First-principles data

We ran DFT-LDA on a F atom occupying an O lattice site (F$_{O}$) (next to 1 Al) in In$_2$ScAlO$_6$ (P$\bar{6}$m2, hexagonal) (on 1 of 18 sublattice sites) (remark: doubtful: it includes the strain energy of another functional's geometry) and found that its substitution energy is 0.58 eV.